Calculated properties

Fr2Te3 (space group Cmc21), (110) surface, 6.9 Å film / HSE06 / theoretical direct band gap 1.957 eV